{"formula": "HfVGe", "sg": "I4/mmm", "xc": "DFT-r2SCAN", "volume [Å³ per atom]": 16.6}
{"formula": "Cs₃Ca₂PuCl₉", "sg": "P-3m1", "xc": "r²SCAN+U", "volume [Å³ per atom]": 33.1}
{"formula": "La2Fe14B", "sg": "P42/mnm", "xc": "DFT-r2SCAN", "volume [Å³ per atom]": 14.1}
{"formula": "Fr₂Co₃S₄", "sg": "Ibam", "xc": "r²SCAN+rVV10", "volume [Å³ per atom]": 24.7}
{"formula": "Y₂Cu₄Ga₃Ge", "sg": "P-4m2", "xc": "DFT-r2SCAN", "volume [Å³ per atom]": 16.8}
{"formula": "CaScH5", "sg": "C2/c", "xc": "DFT-r2SCAN", "volume [Å³ per atom]": 10.0}
{"formula": "SrIr₂Zn₂B", "sg": "P4/mmm", "xc": "DFT-r2SCAN", "volume [Å³ per atom]": 16.6}
{"formula": "Rb7Au4Br", "sg": "Cm", "xc": "DFT-r2SCAN", "volume [Å³ per atom]": 45.1}
{"formula": "Cu₃GaTe₄", "sg": "Pmn2₁", "xc": "r²SCAN+rVV10", "volume [Å³ per atom]": 25.6}
{"formula": "CaScB₁₂", "sg": "P4/mmm", "xc": "DFT-r2SCAN", "volume [Å³ per atom]": 9.8}
{"formula": "UHSBr", "sg": "R3m", "xc": "r²SCAN+rVV10", "volume [Å³ per atom]": 21.0}
{"formula": "Sc₅CoZn₄", "sg": "P4/mmm", "xc": "DFT-r2SCAN", "volume [Å³ per atom]": 17.9}